r2SCAN with HSE06 band edges predicts that Si substituting for As in B3 aluminum arsenide (under the most favourable growth conditions for the dopant, Δμ_Si = 0 eV and Δμ_As = -1.25 eV relative to the elemental phases) (remark: the defect may not keep this charge in a larger cell; not checked against measurements) has a formation energy at the VBM for charge state +1 of 1.47 eV.

r2SCAN-D4//ωB97X-D3(BJ) predicts that the gas-phase dissociative electron attachment e⁻ + Co(MeCp)H → CoH⁻ + MeCp (remark: not checked against measurements; a ground state's spin is unsure) has a thermodynamic energy threshold E_thr at 0 K of 2.43 eV.

RPBE ΔSCF on r2SCAN+rVV10 geometries gives a C atom (bonded to 3 H and C; C-C 1.52 Å) of intact adsorbed GaEt3 on bare, unpassivated (110) RuAl (θ = 1.00 nm⁻²) (remark: not checked against measurements; partly dissociated, with a bond stretched by over 18%; at best metastable, as a reacted form is lower) a C 1s binding energy shift relative to C bonded to 3 H and C in gas-phase triethylgallium, after adding the work function of the adsorbate-free surface of -1.28 eV.

r2SCAN+rVV10 gives the reaction GeH4(g) → GeH3* + H* (dissociative adsorption) at two neighbouring atoms of a step's edge (bare Si and bare Si) on otherwise H-covered Si(001)-2×1 with unrebonded SB steps (4.73 nm² cell) a zero-point vibrational contribution to the activation energy out of the adsorbed precursor state of -0.03 eV, a ΔE_ZPE of the TS with respect to the separated reactants of -0.01 eV, a ZPE(adsorbed state before reaction) − ZPE(separated reactants) of 0.02 eV and a ΔE_ZPE of the product state, referenced to the separated reactants of 0.06 eV.

r2SCAN+rVV10 predicts that monoclinic Hf0.5Zr0.5O2, space group P21/c, with Al on 12.5% and Nb on 12.5% of cation sites (fully relaxed Hf12Zr12Al4Nb4O64 supercell, one special quasi-random structure) has a direction-averaged clamped-strain static permittivity of 20.1, a lowest principal static dielectric constant at constant strain of 16.7, a median principal value of the static relative permittivity tensor, constant strain of 21.0 and a largest principal static dielectric constant at fixed strain of 22.7.

DD-PBE0 gives a-InGaZnO4 with interstitial H (168-atom supercell, sample 5) (remark: a learned potential made the glass; the activation energy is too high, to judge by measurements) a long-range diffusion barrier relative to the most stable site, q = +1 of 1.33 eV.

HSE06 on r2SCAN geometries gives an O atom (bonded to 1 In, 2 Ga and 1 Zn; 2.79 Å from the defect) at an O vacancy holding two H (charge +2; as one H on metal and a hydroxyl; the missing O was bonded to 1 In, 2 Ga and 1 Zn; nearest metals Zn at 1.8 Å, In at 2.0 Å, Ga at 2.4 Å, Ga at 2.8 Å and Ga at 3.2 Å) in amorphous In-Ga-Zn oxide (In:Ga:Zn = 1:2:1) (remark: such values missed their lab check; a learned potential made the glass; includes a lasting rearrangement of the glass; the sign means little, as η is near 1) a C_Q(¹⁷O) of -2.65 MHz.

r2SCAN predicts that an O atom (bonded to 3 Ga; 2.84 Å from the defect) at an O vacancy holding one H (charge +1; as H on metal; the missing O was bonded to 1 In and 2 Ga; nearest metals Ga at 1.8 Å, In at 2.2 Å, Ga at 2.3 Å, Ga at 3.4 Å and Ga at 3.7 Å) in amorphous In-Ga oxide (In:Ga = 1:5) (remark: such values missed their lab check; a learned potential made the glass) has a C_Q(¹⁷O) of 5.86 MHz and an asymmetry parameter η of the electric field gradient tensor of 0.27.

rev-vdW-DF2 predicts that HfCp2Me2 adsorbed on Ru(0001), with a quarter layer of O in hcp hollows (2×2) (not dissociated, surface concentration 0.99E14 cm-2) (remark: at best metastable, as a reacted form is lower in r2SCAN+rVV10) has a shortest bond from adsorbate C to surface Ru of 2.16 Å.

RPBE ΔSCF on r2SCAN+rVV10 geometries gives a surface Ti atom (bonded to 5 N, and to C of the adsorbate; 0.1 Å below the adsorbate-free surface's top heavy atom) beside intact adsorbed GaEt3 on bare, unpassivated (100) TiN (θ = 0.86 nm⁻²) (remark: its lab check passed, but had no case like this) a binding energy offset of the titanium 2p3/2 photoemission peak from the substrate's own peak of 0.05 eV.

DD-PBE0 on HSE06 geometries predicts that P substituting for N in wurtzite gallium nitride (charge +1, spin 1/2, about C1 symmetry, nucleus: Ga with 3 N at 1.90 to 1.92 Å and 1 P at 2.29 Å, 2.29 Å from the atom with the most spin) (remark: the isotropic part lacks core polarization) has an A_iso(⁶⁹Ga) of -111 MHz and an axial hyperfine coupling constant b of ⁶⁹Ga (with A∥ = a + 2b) of 26.3 MHz.

RPBE//rev-vdW-DF2 gives SiI2OCH3(ads) → CH3O(ads) + SiI2(ads) on TaSi2(10-12) with Si termination (remark: not checked against measurements) a reaction energy with each species adsorbed separately of 0.06 eV.

rev-vdW-DF2 predicts that the reaction of adsorbed Si2H6 with adsorbed Cl to form adsorbed SiH3SiH2 and adsorbed HCl on the Si-terminated (110) facet of Mo3Si has a Si-H bond length in the transition state (breaking bond) of 2.24 Å, a length of the forming H-Cl bond in the transition state of 1.47 Å, an abs(ν_imag) at the TS, rigid slab of 231 cm⁻¹, a Bader charge on the adsorbate in the transition state (net) of -0.67 e and a ZPE correction to the forward barrier of -0.10 eV.

r2SCAN+rVV10 gives Ir substituting for B in h-boron nitride (remark: the spin is unsure) a number of unpaired spins in charge state +2 of 0.0, a number of unpaired spins in charge state +1 of 1, a number of unpaired spins in charge state 0 of 0.0, a number of unpaired spins in charge state -1 of 1, a number of unpaired spins in charge state -3 of 1 and a local magnetic moment on the Ir atom in charge state +1, within its PAW sphere of 0.51 Bohr magnetons.

ωB97X-D3(BJ) gives gaseous RuO2Br⁺ (triplet, cation of: bromodioxoruthenium) (remark: a ground state's spin is unsure) an energy of zero-point vibrations of 0.185 eV.

ωB97M-V//ωB97X-D3(BJ) gives the gas-phase dissociation InHBr2⁺ → InHBr + Br⁺ (remark: not checked against measurements) a dissociation energy at 0 K of 5.22 eV.

r2SCAN predicts that C on O's site next to Mo on In's site in bixbyite In2O3 (Ia-3) (charge +3, C1 symmetry, local vibrational mode: the 2nd highest of 2) (remark: its lab check passed, but had no case like this) has a harmonic frequency ω of 687 cm⁻¹ and an ω_harm (¹²C → ¹³C at the defect's C) of 672 cm⁻¹.

B3LYP-D4/C-PCM gives the aqueous cleavage of the Si-Si bond of SiH3-SiH3 (a cluster model of silicon) by HF2⁻ with NH4⁺ (associative reaction path, 1 M etchant as a preformed complex, 3 added explicit waters) (remark: this method missed its lab check) a ΔG at 25 °C from the lower to the upper of the two points defining the ωB97M-V barrier of 131.9 kJ/mol.

PBEsol + non-self-consistent spin-orbit coupling on rescaled r2SCAN geometries predicts that a freestanding NW (wire axis ∥ [0001], D = 0.65 nm) of niobium disilicide (P6_222) (15-atom Nb5Si10 repeat unit, axial transport at 300 K) (remark: not checked against measurements; partly reconstructed from the ideal cut) has a Sharvin conductance at a Fermi-level offset of -0.2 eV of 2.65 G₀, a Sharvin conductance at a Fermi-level offset of -0.1 eV of 2.89 G₀, a Sharvin conductance at a Fermi-level offset of +0.1 eV of 3.00 G₀ and a Sharvin conductance at a Fermi-level offset of +0.2 eV of 2.11 G₀.

binary-encounter-Bethe (BEB) theory on Hartree-Fock orbitals with an ωB97M-V threshold predicts that gaseous Rh(OMe) (name: methoxorhodium) (remark: not checked against measurements; Hartree-Fock's electronic state may differ from DFT's) has a maximum of the total ionization cross section σ_ion(E) for electron collisions of 10.7 Å² and an electron energy at the ionization cross section maximum of 80 eV.

rev-vdW-DF2 gives adsorbed layer of H atoms on W(110) (slab area 1.14 × 10⁻¹⁴ cm² per cell) a WF at 16.7 per nm² of 4.93 eV, a mean net charge per adsorbate from Bader analysis, coverage 16.7 per nm² of -0.40 e, a WF at 22.0 per nm² of 4.89 eV, a mean net charge per adsorbate from Bader analysis, coverage 22.0 per nm² of -0.35 e, a WF at 23.7 per nm² of 4.75 eV and a mean net charge per adsorbate from Bader analysis, coverage 23.7 per nm² of -0.32 e.

r2SCAN-D4//PBE0-D3(BJ) predicts that the gas-phase reaction WBr4 + NH3 → WBr3(NH2) + HBr (remark: not checked against measurements) has a 298 K reaction enthalpy of 53.5 kJ/mol.

r2SCAN+rVV10 gives a pseudomorphic Ir film on Rh(110) (film thickness of 3 monolayers) (remark: the slab's magnetism may be an artefact) an electronic work function (EWF) of 4.97 eV, a d_min(first layer–Rh_sub) of 2.66 Å, a Bader charge per atom in the first layer of -0.05 e, an abs(m_s) per atom in the topmost layer, Hirshfeld partitioning of 0.04 Bohr magnetons and a d-band center (ε_d) of the topmost layer relative to E_F of -2.26 eV.

PBE0-D3(BJ)/SMD//B3LYP-D4 gives the aqueous cleavage of the Si-N bond of Si(NH2)2F-NHSiH3 (a cluster model of silicon nitride) by acid hydrolysis with H3O⁺ (4 further explicit waters, etchant at 1 mol/L, an alternative to the lowest path found, associative path) (remark: this method missed its lab check; a structure keeps a stray imaginary mode; ωB97M-V's Si-N barriers are far below those from measured etch rates) a ΔG‡ at 25 °C (maximum rise in G from the reactants or any prior minimum) of 34.5 kJ/mol.

rev-vdW-DF2 predicts that N substitutional at the O site of freestanding single-layer SnO has a charge state with the lowest formation energy at midgap E_F of -1 e.

r2SCAN predicts that Ni substituting for Al in titanium trialuminide (I4/mmm) (lowest-energy inequivalent site) (remark: not checked against measurements) has a heat of solution of nickel (references: bulk Ni and bulk Al) of 0.59 eV.

transition-state theory on optB88-vdW//r2SCAN+rVV10 predicts that the reaction [CH3O3S]* + Mo(CO)6 → [CH3O3S]Mo(CO)5* + CO at a full inhibitor layer of methanesulfonic acid (bound by MeSO3H + OH* → CH3SO3* + H2O; 3.6 per nm²) on amorphous Al2O3 with 7.2 OH per nm² (1.11 nm² cell, gas at 10 Pa) (remark: not checked against measurements; one patch of a glass that a learned potential made; the slab has a lower form; with estimated vibrations) has an Arrhenius activation energy of the reaction from the adsorbed state at 250 °C of 1.44 eV, a log10 of the forward rate constant from the adsorbed state (s⁻¹) at 250 °C of -0.3, a base-10 logarithm of the reverse rate coefficient in s⁻¹ at 250 °C of 8.1, an E_A (Arrhenius) for volatile product desorption at 250 °C of 0.21 eV, a common logarithm of k_des in s⁻¹ for the volatile product at 250 °C of 12.4 and a log10 of the reactive sticking probability at 250 °C of -11.6.

r2SCAN ΔSCF on r2SCAN+rVV10 geometries gives a Hf atom (in C6H18HfN3; bonded to 3 N, and to 2 O of the surface) of reacted Hf(NMe2)4 (split into C6H18HfN3 (on Hf and O) and C2H7N (with H from the slab, with no bond to the surface)) on hydroxyl-covered monoclinic HfO2(-111) with OH densities of 2.3 nm⁻² (terminal) and 2.3 nm⁻² (bridging) (θ = 0.76 nm⁻²) (remark: not checked against measurements; other products may be lower; less sure for a transition metal in a compound) a Hf 4f7/2 binding energy shift relative to Hf bonded to 4 N in gas-phase Hf(NMe2)4 of 0.39 eV, an initial-state part of the Hf 4f7/2 shift (relative to Hf bonded to 4 N in gaseous Hf(NMe2)4) of 1.31 eV and a final-state (screening) part of the Hf 4f7/2 shift (relative to Hf bonded to 4 N in gaseous Hf(NMe2)4) of -0.92 eV.

HISS predicts that an O vacancy with added S near the interface of amorphous Al2O3 on amorphous InGaZnO4 (1.5 Å into the amorphous InGaZnO4 from interface 1) (remark: one site in one model; a nearby site is lower; a lower state of another sort isn't counted; a lower structure may be missing; not checked against measurements) has an energy required to remove the S atom to a free neutral atom at fixed defect charge +2 of 3.14 eV, a S binding energy with E_F at the valence band edge of a-InGaZnO4 (free-atom reference, positive = bound) of 3.14 eV and a binding energy E_b referenced to an isolated S atom, positive for a bound state, for the Fermi level at the middle of the amorphous InGaZnO4 band gap of 3.14 eV.

r2SCAN+rVV10 predicts that the reaction Si-O + HCl → Si-Cl + H-O of one molecule with one Si-O bond in organosilicate glass (SiCOH) with two methyl groups to three Si (modelled as Si27C18O45H54) (at one 1.65 Å bond picked for a low transition state, with the attacked Si bonded to 3 O and 1 C, and the leaving O to 2 Si at an angle of 127° to the bond) (remark: barely checked against measurements; the glass is a bond-switching model; probably about 0.2 eV too low, to judge by coupled cluster on molecules) has an E_TS (vs. free gas + empty glass) of 0.74 eV and a barrier to reaction from the molecule's energetically most favourable state beside the bond of 0.98 eV.

a collision-limit estimate on PBE0-D3(BJ) gives the gas-phase reaction MgCp(tBu) → MgCp + tBu (remark: not checked against measurements) a maximum possible log10 k∞ at 200 °C, k∞ in s⁻¹ of -2.0, a maximum possible log10 k∞ at 300 °C, k∞ in s⁻¹ of 1.6 and a maximum possible log10 k∞ at 400 °C, k∞ in s⁻¹ of 4.2.

LDA predicts that manganese-doped ZrO2 in the polar Pca2_1 phase, Mn on 3.12% of cation sites with compensating V_O on 1.56% of O sites (stress-free, one Zr31MnO63 SQS, homogeneous ferroelectric reversal along the tetragonal-mediated path) (remark: not checked against measurements) has a switching barrier E_b of 28.3 meV per formula unit, an energy difference between the reversed and initial states at fixed dopant positions of 8.4 meV per formula unit and a ferroelectric polarization P_s along c, half of the total reversal 2P_s of 51.9 μC/cm².